## ordered Ba0.75Sr0.25Si2 (Cmmm)
DFT-PBEsol results
near-Fermi-level density of states (DOS, window half-width ≈ 0.4 eV): 0.512 states/eV per atom

## NaScF4 (R-3m)
DFT-PBE results
remark: doubtful
hole effective mass m_h* harmonically averaged over directions: 2.880 m_0